At the r2SCAN+rVV10 level, HfMoP (P-62m) shows a volume per atom of 15.5 A^3/atom.